{"formula": "B1 Nb1 Se1", "sg": "#166", "xc": "r2SCAN+D3(BJ)", "volume [Å³/atom]": 15.0}
{"formula": "Au1 Cu1 O4 Rb2", "sg": "#38", "xc": "HSE06", "density [g/cm³]": 4.893, "mean distance to the nearest neighbour [Å]": 2.092, "lattice constant a [Å]": 5.724, "lattice constant b [Å]": 4.865, "lattice constant c [Å]": 12.08, "mean distance from Cu to its 4 nearest neighbours [Å]": 1.822}
{"formula": "Ti2RhPtGa2", "sg": "P-6m2", "xc": "SevenNet-l3i5 (machine-learned potential)", "energy of formation [eV/atom]": -0.76}
{"formula": "As3 Cd2 K1 Mg2", "sg": "#166", "xc": "PBEsol", "volume [Å³/atom]": 25.2}
{"formula": "Ba3 Hf2 O9 Sn1", "sg": "#164", "xc": "HSE06", "calculated band gap [eV]": 5.92}
{"formula": "Fe1 P1 Pd1", "sg": "#129", "xc": "LDA", "density of states within about 0.2 eV of the Fermi level [states/eV per atom]": 1.029, "spin polarisation near the Fermi level [%]": -49.95, "largest spin moment on one atom [μB]": 0.577}
{"formula": "C2 Ge2 Ti1 V3", "sg": "#156", "xc": "PBEsol", "bulk modulus [GPa]": 193}
{"formula": "Ag1 Al1 Ir1 Nb1", "sg": "#216", "xc": "HSE06", "remark": "doubtful", "calculated smallest direct gap [eV]": 1.350}
{"formula": "Pt1 Rh1 Sn1 Zn1", "sg": "#47", "xc": "r2SCAN+D3(BJ)-ATM", "remark": "doubtful", "mean Fermi velocity [10⁵ m/s]": 9.182}
{"formula": "Sr2FeH6", "sg": "Fm-3m", "xc": "LDA", "energy of formation [eV/atom]": -0.70}
{"formula": "La1 Si1 Ta1", "sg": "#129", "case": "in the unit cell of LaZrSi", "xc": "r2SCAN", "phonon-limited resistivity at 300 K [μΩ cm]": 75.1}
{"formula": "As3 Ga8 P4 Sb1", "sg": "#156", "xc": "HISS+SOC", "calculated band gap [eV]": 0.48}
{"formula": "Au2 Hf1 Ti1", "sg": "#99", "xc": "r2SCAN+D3(BJ)-ATM", "density of states within about 0.2 eV of the Fermi level [states/eV per atom]": 0.486, "mean Fermi velocity [10⁵ m/s]": 4.624}
{"formula": "In4N2PSb", "sg": "P3m1", "case": "-3% biaxial strain in the (0001) plane", "xc": "HSEsol", "volume [Å³/atom]": 20.5}
{"formula": "Ti4NbCo3", "sg": "P4/mmm", "xc": "PBEsol", "net moment [μB/atom]": 0.21}
{"formula": "wurtzite GaN", "sg": "P63mc", "case": "+2% biaxial strain in the (10-10) plane", "xc": "Tersoff (force field)", "energy relative to the unstrained cell [meV/atom]": 10.26, "mean in-plane stress, positive in tension [GPa]": 7.140}
{"formula": "As5 Ga4 In2 P1", "sg": "#25", "case": "-1.2% [001] uniaxial strain", "xc": "LDA", "volume [Å³/atom]": 23.4}
{"formula": "Al4 S2 Se3", "sg": "#12", "xc": "MACE-MPA-0 (machine-learned potential)", "lowest optical phonon at the zone centre (negative if imaginary) [cm⁻¹]": 98.24}
{"formula": "Pt1 S1 Se3 Zr1", "sg": "#6", "xc": "r2SCAN+D3(BJ)", "remark": "without LO-TO splitting", "top optical phonon [cm-1]": 385}
{"formula": "Ca2 S3 Sr1", "sg": "#164", "xc": "GAM", "calculated band gap [eV]": 2.70}
{"formula": "ScIn2GaN4", "sg": "C2/m", "case": "+3% biaxial strain in the (010) plane, other dimensions held", "xc": "r2SCAN+D3(BJ)", "remark": "doubtful", "mean electronic relative permittivity": 9.316, "long-wavelength refractive index (mean over directions)": 3.052}
{"formula": "As2 Cd1 Mg1 P2 Sn2", "sg": "#1", "xc": "HSE06", "lowest optical phonon at the zone centre (negative if imaginary) [cm⁻¹]": 63.25}
{"formula": "As1 Ga3 P2", "sg": "#156", "case": "(0001)-plane biaxial strain: -2.25%", "xc": "GFN1-xTB (tight binding)", "energy relative to the unstrained cell [meV/atom]": 10.93, "mean in-plane stress, positive in tension [GPa]": -3.503}
{"formula": "kagome-staircase Ni₃V₂O₈", "xc": "LDA+U", "net moment [μB/atom]": 0.46}
{"formula": "C3 Hf1 N1 Ti3", "sg": "#38", "case": "in the unit cell of Ti₃NbC₃N", "xc": "PBEsol", "density of states within about 0.2 eV of the Fermi level [states/eV per atom]": 0.226}
{"formula": "Bi1 Ru1 Se1", "sg": "#14", "xc": "r2SCAN", "energy of formation [eV/atom]": -0.30}
{"formula": "As1 Ga2 Sb1", "sg": "#156", "case": "at 4 GPa", "xc": "r2SCAN", "volume [Å³/atom]": 24.3}
{"formula": "Cs2 Mg1 Na2 O4 Zn1", "sg": "#5", "xc": "r2SCAN-L", "energy of mixing from CsNaZnO2 and CsNaMgO2 in the C2/c structure [meV/atom]": -2.886}
{"formula": "Al1 O1 P1 S3", "sg": "#1", "xc": "r2SCAN", "remark": "doubtful", "mean electron mass [m_e]": 0.88}
{"formula": "Ba1 Li2 P2 Sr1", "sg": "#44", "xc": "PBEsol", "transverse speed of sound in a polycrystal [km/s]": 3.070, "elastic Debye temperature [K]": 353.9, "hole mass (harmonic mean over directions) [m_e]": 0.255}
{"formula": "Ge1 O2", "sg": "#164", "xc": "rVV10", "remark": "without LO-TO splitting", "top optical phonon [cm-1]": 566, "expt.": "Ge1 O2 (rutile, P42/mnm): highest zone-centre phonon 870 cm⁻¹ (B2g Raman)"}
{"formula": "Ga1 Pt1 V6", "sg": "#200", "xc": "r2SCAN", "remark": "doubtful", "density of states within about 0.2 eV of the Fermi level [states/eV per atom]": 1.158}